Calculated properties

| formula | functional | work of separation [J/m²] | shortest distance across [Å] | contact potential [eV] |
|---|---|---|---|---|
| Pt3Si (110) [C2/m]/AuSn4 (010) [Ccce] | r²SCAN+rVV10 | 1.95 | 2.65 | 1.15 |